Computed values

| Compound | Case | Theory | Remark | Result |
|---|---|---|---|---|
| aqueous conversion of [Zn(C6H4O2)(H2O)4] (octahedral, singlet, ligand bound by 2 phenolic O) to [Zn(C6H4O2)(H2O)3] (trigonal bipyramidal, singlet, ligand bound by 2 phenolic O) | balanced by liquid water; ligand, in any protonation state: catecholate | PBE0-D3(BJ)/SMD//B3LYP-D4 with no outer waters | not checked against measurements | standard Gibbs energy change at 25 °C -8.6 kJ/mol |
| the gas-phase dissociative electron attachment e⁻ + CF3CHFCHF2 → CF3CHFCHF⁻ (rearranged) + F | parent molecule: 1,1,1,2,3,3-hexafluoropropane | PBE0-D3(BJ)//ωB97X-D3(BJ) | not checked against measurements | thermochemical threshold energy at 0 K 2.28 eV |
| Si cluster model SiH(SiH3)2-H undergoing Si-H oxidation by Cl2 in water | etchant conc. 1 M, single-step oxidation, 3 added explicit H₂O | r²SCAN-D4/SMD//B3LYP-D4 | this method missed its lab check | Gibbs energy barrier at 25 °C (largest rise from the reactants or any minimum reached first) 43.5 kJ/mol; log10 of the Eyring rate per bond in s⁻¹ (25 °C, 1 mol/L of etchant) 5.2 |
| Si(nPr)(OMe)3 adsorbed on β-Si3N4(0001) with 6.0 F and 6.0 NH per nm² | associative (non-dissociative) adsorption at 0.67 nm⁻² | rev-vdW-DF2//r²SCAN+rVV10 | not checked against measurements | adsorption energy (negative if bound) -0.70 eV |
| W_S + V_S pair on opposite faces of a free-standing 2H-WS2 monolayer | - | r²SCAN+rVV10 | such values missed their lab check | transition level above valence band (+2/+1) -0.63 eV; transition level below conduction band (+2/+1) 2.60 eV; transition level relative to the vacuum level (+2/+1) -6.58 eV; transition level above valence band (+1/0) 0.42 eV; transition level below conduction band (+1/0) 1.55 eV; transition level relative to the vacuum level (+1/0) -5.53 eV |
| adsorbed CF2 on amorphous HfO2 at an OH coverage of 6.7 groups per nm² | associative (non-dissociative) adsorption at 0.84 nm⁻² | r²SCAN+rVV10 | partly dissociated, with a bond stretched by over 18%; one small patch, and a learned potential made the glass; at best metastable, as a reacted form is lower in r2SCAN+rVV10; a bond of the surface opens | shortest bond from adsorbate C to surface Hf 2.34 Å; shortest bond from adsorbate F to surface Hf 2.29 Å; shortest bond from adsorbate C to surface O 1.35 Å; largest change in C-F bond length on adsorption 0.237 Å |
| gas-phase dissociative electron attachment e⁻ + Ta(NEt2)2 → Ta(NEt2) + NEt2⁻ | - | r²SCAN-D4//ωB97X-D3(BJ) | not checked against measurements | thermochemical threshold energy at 0 K 3.26 eV |
| NiSi2 (nickel silicide) | (132) surface plane, CaF2 type, unreconstructed, vicinal of (111), intact Si-Ni-Si terrace layer, 3rd lowest-energy edge (PBEsol, midpoint μ), min. CN = 4 at Ni, ΔN_Si = −1 per period vs. bulk + terraces | LDA on rescaled PBEsol geometries | not checked against measurements | work function 4.75 eV |
| one added water molecule (whole or as two hydroxyls) in amorphous In-Ga oxide (In:Ga = 1:2) | at a site beside a void where it rests at charge 0 as two hydroxyls, with O bonded to In at 2.20 Å, In at 2.42 Å, In at 2.51 Å, and O bonded to Ga at 1.94 Å, Ga at 2.00 Å | DD-PBE0 | a learned potential made the glass; not checked against measurements, and a related check on crystals missed; one site in one model | energy as two hydroxyls less that as the whole molecule -0.15 eV |
| amorphous mixed oxide of indium, gallium and zinc in the atomic proportions 2:2:1 | O atom (bonded to 2 In, 1 Ga and 1 Zn; to 1 In, 1 Ga and 1 Zn without the defect; 3.45 Å from the defect) at interstitial H (charge +1; as a hydroxyl; nearest metals Ga at 2.4 Å, Zn at 2.5 Å, Ga at 2.5 Å, Ga at 2.8 Å and In at 2.9 Å) | LAK on r²SCAN geometries | such values missed their lab check; a learned potential made the glass; includes a lasting rearrangement of the glass | quadrupole coupling C_Q of ¹⁷O -1.56 MHz |
| loss of one H from BHOC(CF3)(CHC(CF3)(O))* to form BOC(CF3)(CHC(CF3)(O))* and H* on ruthenium (0001) | - | optB88-vdW//rev-vdW-DF2 | the same calculation in rev-vdW-DF2 missed its lab check | activation barrier from the adsorbed reactant 0.23 eV |
| a-InGaZnO4 | O atom (neighbours Ga at 1.82 Å (which has 4 O), Zn at 1.91 Å (4 O), In at 2.27 Å (6 O); 1.47 Å from the defect) at an O vacancy (charge +2; the missing O was bonded to 1 In and 2 Ga; nearest metals Ga at 1.9 Å, Ga at 2.2 Å, In at 2.3 Å, Zn at 2.8 Å and Zn at 2.9 Å) | DFT-r2SCAN | not checked against measurements; a learned potential made the glass; without the cell's charged background, about 0.2 eV higher per unit of positive charge; with the core hole its sign may differ | initial-state O 1s binding-energy shift (relative to its element's mean in the defect-free film) 0.42 eV; initial-state O 1s binding-energy shift (relative to the same atom without the defect) 1.15 eV |